GGA-PBEsol gives the (12-32) surface of Zr2NiAl3 (R-3m) (no spin) an E_surf of 2.1 J/m2. r²SCAN gives Hf3ZrO8(1-11) (P1) (remark: may be polar) an E_surf of 1.6 J/m2. r²SCAN predicts that the (110) surface of CrGa4 (Im-3m) (no spin) has an E_surf of 1.6 J/m2. r2SCAN+rVV10 gives CdGa4Sb4Se(010) (Pmn2_1) an E_surf of 0.4 J/m2. r²SCAN gives the (011) surface of MnFeSi2 (P21) an E_surf of 1.8 J/m2. r2SCAN+rVV10 gives the (110) surface of TeSe (P1) an E_surf of 0.2 J/m2. r²SCAN predicts that CeAlSi2(10-12) (P-3m1) has an E_surf of 0.8 J/m2. r2SCAN+rVV10 predicts that phosphoryl bromide(122) (Pnma) has an E_surf of 0.1 J/m2. r2SCAN+rVV10 gives Te17Se12(11-1) (P1) (remark: may be polar) an E_surf of 0.2 J/m2. r²SCAN predicts that Sm3Au3Bi4(100) (I-43d) has an E_surf of 0.9 J/m2. r²SCAN gives Ti2Al(0001) (P6_3/mmc) an E_surf of 2.2 J/m2. r²SCAN predicts that A15 Mo3Sn(211) has an E_surf of 2.3 J/m2. r²SCAN predicts that Cu2CdSnSe3S(001) (Cm) has an E_surf of 0.3 J/m2. r2SCAN+rVV10 gives half-Heusler ZrCoBi(110) (no spin) an E_surf of 1.8 J/m2. r²SCAN gives Sc4HfN4(10-14) (R-3m) an E_surf of 1.9 J/m2. r²SCAN predicts that the (111) surface of Mn3Pt5 (Cmmm) has an E_surf of 2.0 J/m2. r²SCAN predicts that YPaO4(112) (I4_1/amd) has an E_surf of 0.9 J/m2. r2SCAN+rVV10 gives C13H7NF4(012) (P-1) an E_surf of 0.1 J/m2. r²SCAN predicts that Sr2RuNbO6(301) (I4/m) has an E_surf of 1.5 J/m2. r²SCAN predicts that the (114) surface of D022 VPt3 (I4/mmm) has an E_surf of 2.1 J/m2. r²SCAN gives Zr2Ti2C3(001) (C2/m) an E_surf of 2.1 J/m2. r²SCAN predicts that the (100) surface of NaAgF4 (I4/mcm) has an E_surf of 0.3 J/m2. r2SCAN+rVV10 gives Cs2TeSe4(100) (C2/m) an E_surf of 0.3 J/m2. r²SCAN gives BaAu2Cd5(100) (Immm) an E_surf of 0.7 J/m2. r²SCAN gives CaPt6Ga4(30-31) (P-6m2) an E_surf of 1.4 J/m2. r2SCAN+rVV10 gives NbSbTe(10-1) (C2/m) (remark: perhaps lowered by a distortion) an E_surf of 0.3 J/m2. r²SCAN predicts that the (101) surface of MgSb2O6 (P42/mnm) has an E_surf of 1.6 J/m2. r²SCAN predicts that the (01-15) surface of ZnHfO3 (R-3c) has an E_surf of 1.4 J/m2. r²SCAN gives the (103) surface of SrAg2Ge2 (I4/mmm) an E_surf of 0.8 J/m2. r²SCAN predicts that the (102) surface of La2Ni4AlSi3 (P4mm) (no spin) has an E_surf of 1.4 J/m2. r2SCAN+rVV10 predicts that Janus SnSeS(10-13) (P3m1) has an E_surf of 0.4 J/m2. r2SCAN+rVV10 gives Cu6I5Br(010) (Cm) an E_surf of 0.2 J/m2.